Calculated properties

Q: What does DFT-LDA give for the (010) surface plane of HfZrO<sub>4</sub> [Pc] (10.5 Å thick film) (remark: doubtful: the cells may differ in a second way, such as a distortion that only some of them made, so their differences needn't come from the stated change)?
A: The E<sub>vac</sub> − E<sub>CBM</sub> is 3.72 eV.

Q: What does PW91 give for Na4MgCdCl8 [P2/m]?
A: The hole effective mass (harmonic mean over directions) is 1.568 m0.

Q: What does DFT-LDA give for the (001) surface plane of Co<sub>2</sub>NiSi<sub>6</sub> [Immm] (5.6 Å thick film)?
A: The density of electronic states g(E) within roughly 0.2 eV on either side of the Fermi level is 0.458 states/eV per atom.

Q: What does DFT (PBEsol) give for a (111) surface slab of Ta (with a thickness of about 13 Å)?
A: The cell length a is 4.642 angstrom, the average nearest-neighbor distance is 2.737 angstrom and the distance between the outermost atomic planes is 11.75 angstrom.

When Ta2O5 (phase not stated) is measured, the electron affinity is 3.3 eV.
Q: What does DFT (PBE) give for the (010) surface plane of Ta<sub>2</sub>O<sub>5</sub> [Pmmn] (19.7 Å thick film)?
A: The E<sub>vac</sub> − E<sub>CBM</sub> is 4.53 eV.

Task: estimate the MACE-MPA-0 (machine-learned potential) result for WSiC<sub>2</sub> [P6<sub>3</sub>mc] (remark: without LO-TO splitting).
Answer: top zone-centre optical mode 664 cm-1

Q: What does HSE06@PBE give for GaAlAs<sub>2</sub> [Cm]?
A: The calculated electronic band gap is 1.89 eV.

Q: What does HSE06 hybrid DFT give for a (110) surface slab of InP (t ≈ 8 Å, outermost In atoms replaced with Y)?
A: The ionization energy is 4.71 eV.

Q: What does DFT (PBE) give for the (100) surface plane of TaMnGe<sub>4</sub> [C2/m] (16.3 Å thick film) (remark: doubtful: it includes the strain energy of another functional's geometry)?
A: The surface energy is 0.75 J m-2.

Task: estimate the PET-MAD-S 1.6 (machine-learned potential) result for Y<sub>3</sub>BiCl<sub>12</sub> [Im-3m].
Answer: B<sub>0</sub> 38 GPa

Q: What does PBE+D3(BJ) give for As incorporated on the S sublattice in orthorhombic SiS<sub>2</sub> (1/24 substitution)?
A: The total spin moment m<sub>s</sub> of the cell is 1 μB and the largest on-site spin moment is 0.339 μB.

Task: estimate the DFT (PBE) result for the (100) surface plane of CoNi<sub>2</sub>Si<sub>6</sub> [Immm] (5.7 Å thick film) (remark: doubtful).
Answer: density of electronic states g(E) within roughly 0.2 eV on either side of the Fermi level 0.535 states/eV per atom